According to ωB97M-V//ωB97X-D3(BJ), gaseous MgI(OH) (name: hydroxoiodomagnesium) has a cation relaxation energy (E_relaxed − E_neutral geometry) of -0.22 eV and an energy of the optimised anion relative to the vertically formed anion of -0.54 eV.

At the ωB97M-V//ωB97X-D3(BJ) level, gaseous TiCl4(NH3) (name: amminetetrachlorotitanium) shows a cation relaxation energy (E_relaxed − E_neutral geometry) of -1.05 eV and an energy of the optimised anion relative to the vertically formed anion of -0.54 eV.

At the ωB97M-V//ωB97X-D3(BJ) level, gaseous CClBr3 (name: tribromochloromethane) (remark: the ion is at best metastable) shows an energy change of the cation on relaxation from the neutral geometry (with rearrangement) of -0.35 eV.

According to ωB97M-V//ωB97X-D3(BJ), gaseous GeHF3 (name: trifluorogermane) has a cation relaxation energy (E_relaxed − E_neutral geometry) of -0.88 eV.